KRbAgRhF6 (space group F-43m) / r2SCAN+D3(BJ) (remark: doubtful: the cell and its end members may not have kept one structure) / enthalpy of mixing ΔH_mix from the Fm-3m end members Rb2AgRhF6 and K2AgRhF6: 0.590 meV per atom